Calculated properties

- otherwise H-covered Si(001)-2×1, band of the Si-H stretch of SiH bonded to Ge and two Si (one mode per cell) at the reacting site after the step Si2H6(g) → Si2H5* + H* (at the two atoms of one dimer (bare Si and bare Ge)), 2.4 nm² cell: r2SCAN+rVV10 (remark: not checked against measurements; this method's intensities are noisy on Si and Ge, and weak ones by twofold or more; the product may have lower forms) infrared intensity (per cell, field normal to the surface) 13 km/mol